{"compound": "one monolayer of Pb2SeTe in the SnS structure type, oriented with Pb,Se above and Pb,Te below", "system": "polarization flipped uniformly across the cell, lattice held fixed, s = path length covering all atoms", "method": "r²SCAN+rVV10", "remark": "not checked against measurements", "polar cation displacement in the armchair direction at s = 0.46 Å [Å]": -0.11, "polar cation displacement in the armchair direction at s = 0.52 Å [Å]": -0.14, "polar cation displacement in the armchair direction at s = 0.6 Å [Å]": -0.17}